- trigonal AgHgAlF6 (P-31c): DFT-HSE06 calculated minimum vertical gap between the valence and conduction bands 2.94 eV, calculated band gap including spin-orbit coupling 2.84 eV, calculated smallest direct gap including spin–orbit coupling (SOC) 2.85 eV
- monoclinic YbO2 (ytterbium dioxide) (C2/m): DFT-HSE06 calculated minimum vertical gap between the valence and conduction bands 4.52 eV
- monoclinic K2Ag2HgCl6 (C2/m): DFT-HSE06 calculated minimum vertical gap between the valence and conduction bands 3.47 eV, calculated band gap including spin-orbit coupling 3.23 eV, calculated smallest direct gap including spin–orbit coupling (SOC) 3.45 eV
- monoclinic Cu3PdCl8 (C2/m): DFT-HSE06 calculated minimum vertical gap between the valence and conduction bands 2.36 eV
- monoclinic La2ONCl (C2/m): DFT-HSE06 calculated minimum vertical gap between the valence and conduction bands 3.45 eV, calculated band gap including spin-orbit coupling 3.20 eV
- Li2DyTmSe4 (P2/m): DFT-r2SCAN (remark: 4f levels left out) calculated minimum vertical gap between the valence and conduction bands 2.02 eV
- tetragonal SrNiOS (P4/nmm): DFT-r2SCAN calculated minimum vertical gap between the valence and conduction bands 0.73 eV
- rhombohedral SrReF6 (R-3): DFT-HSE06 calculated minimum vertical gap between the valence and conduction bands 4.25 eV
- monoclinic C10H11BrO2 (P2_1): r2SCAN+rVV10 calculated minimum vertical gap between the valence and conduction bands 3.35 eV
- rhombohedral InSbO3 (R3m): DFT-HSE06 calculated minimum vertical gap between the valence and conduction bands 4.94 eV, calculated band gap including spin-orbit coupling 4.18 eV, calculated smallest direct gap including spin–orbit coupling (SOC) 4.93 eV
- monoclinic LiAsO3 (lithium metaarsenate) (C2/c): DFT-HSE06 calculated minimum vertical gap between the valence and conduction bands 5.45 eV, calculated band gap including spin-orbit coupling 5.31 eV
- double perovskite Ba2TmSbO6: DFT-HSE06 (remark: 4f levels left out) calculated minimum vertical gap between the valence and conduction bands 5.53 eV, calculated band gap including spin-orbit coupling 5.52 eV, calculated smallest direct gap including spin–orbit coupling (SOC) 5.52 eV
- SrMnOS (Cmc21): DFT-HSE06 calculated minimum vertical gap between the valence and conduction bands 3.74 eV
- triclinic Ag2AuNpCl8 (P-1): DFT-HSE06 calculated minimum vertical gap between the valence and conduction bands 1.66 eV
- 8H perovskite NaBa4Ru3O12: DFT-r2SCAN calculated minimum vertical gap between the valence and conduction bands 1.11 eV
- SbP3O9 (C2221): DFT-HSE06 calculated minimum vertical gap between the valence and conduction bands 6.19 eV, calculated band gap including spin-orbit coupling 5.87 eV, calculated smallest direct gap including spin–orbit coupling (SOC) 5.98 eV
- orthorhombic Na2BaH4 (Cmcm): DFT-HSE06 calculated minimum vertical gap between the valence and conduction bands 3.92 eV, calculated band gap including spin-orbit coupling 3.90 eV
- trigonal TiMo2Se2S4 (P3m1): DFT-HSE06 calculated minimum vertical gap between the valence and conduction bands 0.93 eV, calculated band gap including spin-orbit coupling 0.38 eV, calculated smallest direct gap including spin–orbit coupling (SOC) 0.92 eV
- rhombohedral Na6OCl4 (R-3c): DFT-HSE06 calculated minimum vertical gap between the valence and conduction bands 3.35 eV, calculated band gap including spin-orbit coupling 3.35 eV
- tetragonal Ba2BiTcO6 (I4/m): DFT-HSE06 calculated minimum vertical gap between the valence and conduction bands 1.20 eV
- monoclinic Ca2CrN3 (C2/c): DFT-r2SCAN calculated minimum vertical gap between the valence and conduction bands 0.15 eV
- monoclinic Cs2RbYBr6 (P2_1/c): DFT-HSE06 calculated minimum vertical gap between the valence and conduction bands 5.82 eV, calculated band gap including spin-orbit coupling 5.69 eV
- La2CoGaO6 (R-3): r2SCAN+U calculated minimum vertical gap between the valence and conduction bands 2.42 eV
- monoclinic AgAsO2 (C2): DFT-HSE06 calculated minimum vertical gap between the valence and conduction bands 3.85 eV, calculated band gap including spin-orbit coupling 3.61 eV
- alpha-copper niobate: DFT-HSE06 calculated minimum vertical gap between the valence and conduction bands 3.66 eV
- triclinic C20H32Cl2MnN4O12 (P-1): DFT-HSE06 calculated minimum vertical gap between the valence and conduction bands 2.51 eV
- RbLa(CO3)2 (C2/c): DFT-HSE06 calculated minimum vertical gap between the valence and conduction bands 6.14 eV, calculated band gap including spin-orbit coupling 6.14 eV
- orthorhombic K2TeOF4 (Cmcm): DFT-HSE06 calculated minimum vertical gap between the valence and conduction bands 6.58 eV, calculated band gap including spin-orbit coupling 6.41 eV, calculated smallest direct gap including spin–orbit coupling (SOC) 6.53 eV
- monoclinic SrAgO2 (C2/m): DFT-HSE06 calculated minimum vertical gap between the valence and conduction bands 1.65 eV, calculated band gap including spin-orbit coupling 1.56 eV
- rhombohedral NaBi2OsO6 (R3): DFT-HSE06 calculated minimum vertical gap between the valence and conduction bands 2.21 eV
- tetragonal MgNi2O4 (I4_1/amd): DFT-HSE06 calculated minimum vertical gap between the valence and conduction bands 2.20 eV
- K2(O2)Cl2 (P-3m1): DFT-HSE06 calculated minimum vertical gap between the valence and conduction bands 3.74 eV